| formula | symmetry | case | functional | remark | result |
|---|---|---|---|---|---|
| ZrRuCoAl | F-43m, no. 216 | - | r2SCAN-L | - | density of states within about 0.2 eV of the Fermi level 0.113 states/eV per atom |
| LaAu4Cd3 | P4/mmm, no. 123 | same cell size and shape as LaAu4Al3 | DFT (PBEsol) | - | density of states within about 0.2 eV of the Fermi level 0.466 states/eV per atom |
| YZn2Ga6 | P6/mmm, no. 191 | same cell size and shape as YAl2Ga6 | r2SCAN meta-GGA | - | density of states within about 0.2 eV of the Fermi level 0.413 states/eV per atom |
| V2Ta2Mo3 | C2/m | - | AM05 | - | density of states within about 0.2 eV of the Fermi level 0.770 states/eV per atom |
| V2FeCu5 | P-4m2, no. 115 | - | DFT (PBEsol) | doubtful: the average over energy may be far from the value at the Fermi level itself, and can even change the other way | density of states within about 0.2 eV of the Fermi level 0.808 states/eV per atom |
| fluorite-type neptunium dihydride | - | +0.8% (001) biaxial strain | rVV10 | not the ground state | density of states within about 0.2 eV of the Fermi level 1.264 states/eV per atom; mean Fermi velocity 1.413 10⁵ m/s; spin polarisation near the Fermi level 70.35 %; largest spin moment on one atom 3.083 μB; energy relative to the unstrained cell 0.432 meV/atom; mean in-plane stress, positive in tension 0.616 GPa |
| LaTa2Ge2 | I4/mmm | - | HSE06 hybrid DFT | - | density of states within about 0.2 eV of the Fermi level 0.225 states/eV per atom |
| CdRuNi2C | P4/mmm, no. 123 | - | MN15-L | - | density of states within about 0.2 eV of the Fermi level 0.333 states/eV per atom |
| CrMn2Co | Fm-3m, no. 225 | +2.4% (110) biaxial strain, out-of-plane dimension fixed | DFT (PBEsol) | doubtful | density of states within about 0.2 eV of the Fermi level 0.337 states/eV per atom; mean Fermi velocity 3.304 10⁵ m/s; spin polarisation near the Fermi level 23.26 %; largest spin moment on one atom 2.526 μB; magnetocrystalline anisotropy (positive for an easy axis) -0.005 meV/atom; magnetocrystalline anisotropy per volume (positive for an easy axis) -0.072 MJ/m³ |
| Ta5Sn2C3 | R-3m, no. 166 | - | DFT (PBEsol) | - | density of states within about 0.2 eV of the Fermi level 0.455 states/eV per atom |
| V3CuN | Pm-3m | - | TASK | - | density of states within about 0.2 eV of the Fermi level 0.915 states/eV per atom |
| Mo4CrMn3 | P4/mmm, no. 123 | - | mBEEF | doubtful | density of states within about 0.2 eV of the Fermi level 0.916 states/eV per atom; spin polarisation near the Fermi level 34.91 %; largest spin moment on one atom 2.859 μB |